Simulation summary

Compound  Method  Remark  Result
CH3CHCH adsorbed on Mo(110)  rev-vdW-DF2  some starts fell apart, so it may be short-lived  Bader charge on the adsorbate (net) -0.98 e; work-function difference between the surface with and without the adsorbate, one adsorbate per 1.12 nm² -0.39 eV; ω_max of the adsorbate (harmonic) 3012 1/cm
C2H5 adsorbate on Ru(0001)  rev-vdW-DF2  -  Bader charge on the adsorbate (net) -0.26 e; work-function difference between the surface with and without the adsorbate, one adsorbate per 1.02 nm² -0.53 eV; ω_max of the adsorbate (harmonic) 3022 1/cm